Simulation summary

| Compound | Space group | Case | Method | Remark | Result |
|---|---|---|---|---|---|
| AlN | F-43m | Na interstitial at the (111) ISF, charge +1, relative to its lowest site in the bulk on the polar fault's lower-energy side | HSE06 on r2SCAN geometries (VASP) | not checked against measurements; uncertain by about 0.02 eV from the potential step across the fault | relative energy of the site coordinated by 6 N and 3 Al atoms, 1.2 Å from the fault centre towards the cation-terminated face -1.027 eV |
| BAs | F-43m | Cu interstitial at the (111) CTB, a rotation twin, charge +1, relative to its lowest site in the bulk on the polar fault's lower-energy side | HSE06 on r2SCAN geometries (VASP) | not checked against measurements; uncertain by about 0.005 eV from the potential step across the fault | defect site energy at a distance of 2.5 Å from the central plane of the fault in the cation-face direction (coordination: 4 B) 0.010 eV; relative energy of the site coordinated by 4 B, 3.1 Å from the fault centre towards the anion-terminated face -0.007 eV |